DFT results

| Compound | Symmetry | Case | Theory | Result |
|---|---|---|---|---|
| Ag2 Hg1 S3 Si1 Te1 | Cm | (0 1 0) surface, 11.9 Å thin film | HSE06 | mean nearest-neighbour distance 2.326 angstrom; film thickness (nucleus to nucleus) 11.63 angstrom; separation of the closest pair of atoms 2.059 angstrom |
| Ag1 Ir2 Mg6 | P-3m1 | (11-20) surface, 9.1 Å thin film | r²SCAN | mean nearest-neighbour distance 2.664 angstrom; film thickness (nucleus to nucleus) 7.432 angstrom; separation of the closest pair of atoms 2.540 angstrom |
| Cl5 Cs2 Tl1 | I4mm | (1 0 0) surface, 15.4 Å thin film | HSE06 | mean nearest-neighbour distance 2.790 angstrom; film thickness (nucleus to nucleus) 15.09 angstrom; separation of the closest pair of atoms 2.464 angstrom |
| C1 Na1 Np1 O5 | Pmn2_1 | (1 0 0) surface, 9.7 Å thin film | PBEsol | mean nearest-neighbour distance 1.599 angstrom; film thickness (nucleus to nucleus) 9.999 angstrom; separation of the closest pair of atoms 1.250 angstrom |
| Nb4 Pt1 | C2/m | (1 0 0) surface, 6.6 Å thin film | r²SCAN | mean nearest-neighbour distance 2.710 angstrom; film thickness (nucleus to nucleus) 5.297 angstrom; separation of the closest pair of atoms 2.666 angstrom |
| Cd2SnGeP4 | I-4 | (100) surface, 11.6 Å film | r²SCAN | mean nearest-neighbour distance 2.393 angstrom; film thickness (nucleus to nucleus) 11.61 angstrom; separation of the closest pair of atoms 2.207 angstrom |
| HfTa4C5 | I4/m | (110) surface, 10.0 Å film | r²SCAN | mean nearest-neighbour distance 2.110 angstrom; film thickness (nucleus to nucleus) 9.106 angstrom; separation of the closest pair of atoms 1.988 angstrom |
| Ag1 Ga1 Zn1 | I4mm | (1 1 0) surface, 12.2 Å thin film | r²SCAN | mean nearest-neighbour distance 2.687 angstrom; film thickness (nucleus to nucleus) 9.867 angstrom; separation of the closest pair of atoms 2.666 angstrom |
| Al4 Ga1 N5 | I4/m | (1 1 0) surface, 13.7 Å thin film | HSE06 | mean nearest-neighbour distance 1.947 angstrom; film thickness (nucleus to nucleus) 12.95 angstrom; separation of the closest pair of atoms 1.821 angstrom |
| Br6 Na1 Rb1 Te1 | P312 | (11-20) surface, 14.7 Å thin film | PBEsol | mean nearest-neighbour distance 2.769 angstrom; film thickness (nucleus to nucleus) 13.15 angstrom; separation of the closest pair of atoms 2.529 angstrom |
| Co1 Rh4 | C2/m | (0 0 1) surface, 11.2 Å thin film | r²SCAN | mean nearest-neighbour distance 2.561 angstrom; film thickness (nucleus to nucleus) 9.787 angstrom; separation of the closest pair of atoms 2.515 angstrom |
| NpRh2Ge2 | I4/mmm | (100) surface, 6.1 Å film | PBEsol | mean nearest-neighbour distance 2.529 angstrom; film thickness (nucleus to nucleus) 4.276 angstrom; separation of the closest pair of atoms 2.369 angstrom |
| Mo1 Nb1 Ta1 W1 | - | slab cut parallel to the (110) plane, approx. thickness 9 Å, Co instead of the outermost Mo | PBEsol | mean nearest-neighbour distance 2.602 angstrom; thickness between the outermost atoms 6.600 angstrom; nearest-neighbour separation between a substitutional atom and the host film 2.492 angstrom |
| Ga2 In1 Se1 Te2 | Cm | ultrathin sheet, thickness of 2 layers | HSE06+D3 | mean nearest-neighbour distance 2.572 angstrom; thickness between the outermost atoms 13.71 angstrom; mean layer spacing 7.831 angstrom |
| Pb3 S2 Te1 | C2/c | (0 1 0) surface, 13.0 Å thin film | r²SCAN | mean nearest-neighbour distance 2.813 angstrom; film thickness (nucleus to nucleus) 11.73 angstrom; separation of the closest pair of atoms 2.715 angstrom |
| N1 Se1 Ti3 | Cmcm | (1 1 0) surface, 9.2 Å thin film | r²SCAN | mean nearest-neighbour distance 2.132 angstrom; film thickness (nucleus to nucleus) 8.477 angstrom; separation of the closest pair of atoms 1.972 angstrom |